## P-3m1 La2O3(0001) on P63mc ZnO(0001)A
r2SCAN+rVV10 results
work of separation: 2.14 J/m²
shortest distance across: 2.00 Å
interface dipole: 0.689 eV

## film of cubic ZnSe(110) on cubic GaAs(110)
r2SCAN+rVV10 with HSE06 band edges results
valence offset (film less substrate): -1.01 eV
conduction offset (film less substrate): 0.0216 eV
expt.: the interface of GaAs with ZnSe: valence band offset 1 eV (in size, film, (001) face, Ga-rich interface, Ga/As XPS intensity ratio 1.5), conduction band offset 0.05 eV (in size, crystalline ZnSe on GaAs(100), photoemission)

## cubic YPd3(100)/cubic TiN(100) interface, lattice match 2
r2SCAN+rVV10 results
work of separation: 2.16 J/m²
shortest distance across: 2.23 Å
contact potential: 2.00 eV

## TaN-terminated TaN(11−21) (ε-TaN structure) with a NiAl(110) overlayer
r2SCAN+rVV10 results
work of separation: 2.91 J/m²
work of adhesion (at most twice the metal's surface energy): 2.91 J/m²
contact angle: 62.8 degrees
spacing: 2.08 Å

## YMoN3 [#15]
DFT-r2SCAN results
formation energy: -1.1 eV per atom

## tetragonal ZnSnP2(110)/orthorhombic BaTiO3(010) interface
r2SCAN+rVV10 results
work of separation: 1.14 J/m²
shortest distance across: 2.08 Å
interface dipole: 1.84 eV

## Fm-3m Cu(100) on P2/c ScTaO4(110)
r2SCAN+rVV10 results
remark: this method failed a lab check: work of separation
work of separation: 0.904 J/m²

## hexagonal Ti2AlC(0001)/rhombohedral RbSmO2(10-14) interface, lattice match 2
r2SCAN+rVV10 results
remark: this method failed a lab check: work of separation
work of separation: 1.63 J/m²